We ran DFT (r2SCAN) on Ru2IrPt2Au2 in Pnma and found that its total magnetic moment per atom is 0.00 μ_B/atom. When the Co-Ni-Cu compound CoNi8Cu6 in I4/m is calculated with DFT (r2SCAN), the total magnetic moment per atom is 0.43 μ_B/atom.